DFT results

O7 Ru1 Y2 (space group Cmcm)
functional: r²SCAN+rVV10
crystallographic density Dx: 4.51 g/cc
energy above the lowest-energy combination of other phases: 189 meV/atom
cohesive energy (E_coh): 5.77 eV/atom
D(EF): 0.31 per eV per atom

C2 Fe1 Sc1 (space group P6_3/mmc)
functional: DFT-r2SCAN
crystallographic density Dx: 4.97 g/cc
energy above the lowest-energy combination of other phases: 69 meV/atom
cohesive energy (E_coh): 6.25 eV/atom
D(EF): 0.39 per eV per atom

Al2 Cu1 Si1 Te6 (space group P1)
functional: r²SCAN+rVV10
crystallographic density Dx: 4.93 g/cc
energy above the lowest-energy combination of other phases: 49 meV/atom
cohesive energy (E_coh): 3.42 eV/atom

Br3 Mo1 (space group Fddd)
functional: r²SCAN+U+rVV10
crystallographic density Dx: 4.80 g/cc
experiment: Br3 Mo1 (hexagonal, P63/mcm): density = 4.89 g/cm³ (298 K)

MnScN2 (space group P21/c)
functional: DFT-r2SCAN
crystallographic density Dx: 5.04 g/cc
energy above the lowest-energy combination of other phases: 19 meV/atom
cohesive energy (E_coh): 5.57 eV/atom
D(EF): 0.04 per eV per atom

Au2 Mn2 O5 (space group P-1)
functional: r²SCAN+U
crystallographic density Dx: 8.64 g/cc
energy above the lowest-energy combination of other phases: 34 meV/atom
D(EF): 0.20 per eV per atom

CrVTe4 (space group Pnma)
functional: r²SCAN+rVV10
crystallographic density Dx: 6.51 g/cc
energy above the lowest-energy combination of other phases: 26 meV/atom
cohesive energy (E_coh): 3.56 eV/atom
D(EF): 0.27 per eV per atom

Mn3 Pd7 (space group C2/m)
functional: DFT-r2SCAN
crystallographic density Dx: 10.17 g/cc
energy above the lowest-energy combination of other phases: 8 meV/atom
cohesive energy (E_coh): 4.25 eV/atom
D(EF): 0.51 per eV per atom

Cd1 Mg1 Si1 (space group P1)
functional: DFT-r2SCAN
crystallographic density Dx: 4.29 g/cc
energy above the lowest-energy combination of other phases: 66 meV/atom
cohesive energy (E_coh): 2.52 eV/atom
D(EF): 0.13 per eV per atom

O5 Sr1 Zr2 (space group P-62m)
functional: DFT-r2SCAN
crystallographic density Dx: 4.83 g/cc
energy above the lowest-energy combination of other phases: 265 meV/atom
cohesive energy (E_coh): 6.81 eV/atom

Cr4 Ta1 Ti1 (space group F-43m)
functional: DFT-r2SCAN
crystallographic density Dx: 9.00 g/cc
cohesive energy (E_coh): 4.38 eV/atom
D(EF): 0.537 per eV per atom

Cr1 F8 Ti1 (space group P-1)
functional: r²SCAN+U+rVV10
crystallographic density Dx: 3.49 g/cc
energy above the lowest-energy combination of other phases: 1 meV/atom

CaAl2C2 (space group P-3m1)
functional: DFT-r2SCAN
crystallographic density Dx: 3.02 g/cc
energy above the lowest-energy combination of other phases: -87 meV/atom
cohesive energy (E_coh): 5.25 eV/atom

Mo1 N5 Ta2 (space group P2_1/c)
functional: DFT-r2SCAN
crystallographic density Dx: 8.68 g/cc
energy above the lowest-energy combination of other phases: 89 meV/atom
cohesive energy (E_coh): 6.61 eV/atom
D(EF): 0.04 per eV per atom

MgTiTe (space group P3)
functional: r²SCAN+rVV10
crystallographic density Dx: 3.99 g/cc
energy above the lowest-energy combination of other phases: 151 meV/atom
cohesive energy (E_coh): 3.61 eV/atom
D(EF): 0.27 per eV per atom

Cr3 H4 Mo1 (space group P6_3/mmc)
functional: DFT-r2SCAN
crystallographic density Dx: 6.66 g/cc
cohesive energy (E_coh): 3.09 eV/atom
D(EF): 0.40 per eV per atom

Cu2 O5 Ti1 (space group P1)
functional: DFT-r2SCAN
crystallographic density Dx: 4.74 g/cc
energy above the lowest-energy combination of other phases: 49 meV/atom
cohesive energy (E_coh): 4.92 eV/atom
D(EF): 0.07 per eV per atom

Zn3BN3 (space group P213)
functional: DFT-r2SCAN
crystallographic density Dx: 5.30 g/cc
energy above the lowest-energy combination of other phases: 69 meV/atom
cohesive energy (E_coh): 3.91 eV/atom

Ga1 N4 Sc3 (space group Pmn2_1)
functional: DFT-r2SCAN
crystallographic density Dx: 4.73 g/cc
energy above the lowest-energy combination of other phases: 30 meV/atom
cohesive energy (E_coh): 6.03 eV/atom

Ca1 Ir5 Si3 (space group Pnma)
functional: DFT-r2SCAN
crystallographic density Dx: 13.17 g/cc
energy above the lowest-energy combination of other phases: 42 meV/atom
cohesive energy (E_coh): 6.53 eV/atom
D(EF): 0.30 per eV per atom

Sc2VTe5 (space group P-3m1)
functional: r²SCAN+rVV10
crystallographic density Dx: 5.69 g/cc
energy above the lowest-energy combination of other phases: 81 meV/atom
cohesive energy (E_coh): 4.26 eV/atom
D(EF): 0.31 per eV per atom

BaZn4O5 (space group P1), no spin
functional: DFT-r2SCAN
crystallographic density Dx: 5.64 g/cc
cohesive energy (E_coh): 4.03 eV/atom

Au2 O5 Pt1 (space group P2_1/c)
functional: DFT-r2SCAN
crystallographic density Dx: 10.70 g/cc
energy above the lowest-energy combination of other phases: 36 meV/atom
cohesive energy (E_coh): 3.63 eV/atom

VPt2Sb3 (space group P21/m)
functional: r²SCAN+rVV10
crystallographic density Dx: 10.62 g/cc
energy above the lowest-energy combination of other phases: 76 meV/atom
cohesive energy (E_coh): 4.72 eV/atom
D(EF): 0.37 per eV per atom

Hf1 Mo1 O4 (space group P4/mmm)
functional: r²SCAN+U
crystallographic density Dx: 8.98 g/cc
energy above the lowest-energy combination of other phases: 52 meV/atom

B6 Co1 Mn22 (space group Fm-3m)
functional: DFT-r2SCAN
crystallographic density Dx: 6.87 g/cc
cohesive energy (E_coh): 4.05 eV/atom
D(EF): 0.608 per eV per atom

Al3 Te6 Y1 (space group P2_1/c), nonmagnetic calculation
functional: r²SCAN+rVV10
crystallographic density Dx: 4.45 g/cc
cohesive energy (E_coh): 3.87 eV/atom

Mo1 O6 Si1 Sr1 (space group Pc)
functional: DFT-r2SCAN
crystallographic density Dx: 3.79 g/cc
energy above the lowest-energy combination of other phases: 46 meV/atom
cohesive energy (E_coh): 6.05 eV/atom

Ba2 F7 Mn1 (space group Cc)
functional: r²SCAN+U
crystallographic density Dx: 4.95 g/cc
energy above the lowest-energy combination of other phases: -3 meV/atom

Ca1 I4 Li4 Te1 (space group C2/m)
functional: DFT-r2SCAN
crystallographic density Dx: 3.46 g/cc
energy above the lowest-energy combination of other phases: 70 meV/atom
cohesive energy (E_coh): 3.00 eV/atom

Al2 O6 W1 (space group Pbcn)
functional: r²SCAN+U
crystallographic density Dx: 6.49 g/cc
energy above the lowest-energy combination of other phases: 16 meV/atom

Fe6Al2C (space group I4/mmm)
functional: DFT-r2SCAN
crystallographic density Dx: 6.48 g/cc
cohesive energy (E_coh): 4.81 eV/atom
D(EF): 0.788 per eV per atom